First-principles data

Within r²SCAN, InWO₃ (P-1) (without spin polarization) is found to have a ρ_calc of 7.10 g cm⁻³, an atomization energy per atom of 5.61 eV atom⁻¹ and a density of states at the Fermi level of 0.255 per eV per atom. Within r²SCAN+rVV10, BiSnF5 (Pmn21) is found to have a ρ_calc of 6.78 g cm⁻³, an energy relative to competing phases of 13 meV per atom and an atomization energy per atom of 4.05 eV atom⁻¹. NbCrPt5 (I4/mmm) was studied in r²SCAN, where its ρ_calc equals 17.43 g cm⁻³, its energy relative to competing phases equals 25 meV per atom, its atomization energy per atom equals 6.04 eV atom⁻¹ and its density of states at the Fermi level equals 0.67 per eV per atom. Within r²SCAN+rVV10, HfRu₂Te₆ (Pnnm) is found to have a ρ_calc of 8.11 g cm⁻³, an energy relative to competing phases of 216 meV per atom, an atomization energy per atom of 4.29 eV atom⁻¹ and a density of states at the Fermi level of 0.39 per eV per atom. Within r²SCAN, LaCuZrN₂ (P4/mmm) is found to have a ρ_calc of 6.15 g cm⁻³, an energy relative to competing phases of 261 meV per atom, an atomization energy per atom of 5.76 eV atom⁻¹ and a density of states at the Fermi level of 0.24 per eV per atom. TiPt3Sb5 (P1) was studied in r²SCAN+rVV10, where its ρ_calc equals 10.47 g cm⁻³, its energy relative to competing phases equals 121 meV per atom, its atomization energy per atom equals 4.66 eV atom⁻¹ and its density of states at the Fermi level equals 0.12 per eV per atom. Ge₃MoN₃ (P-3m1) was studied in r²SCAN, where its ρ_calc equals 6.31 g cm⁻³, its atomization energy per atom equals 4.69 eV atom⁻¹ and its density of states at the Fermi level equals 0.115 per eV per atom. Within r²SCAN+rVV10, Bi₂NiS₅ (P-1) is found to have a ρ_calc of 5.80 g cm⁻³, an energy relative to competing phases of 87 meV per atom, an atomization energy per atom of 3.54 eV atom⁻¹ and a density of states at the Fermi level of 0.04 per eV per atom.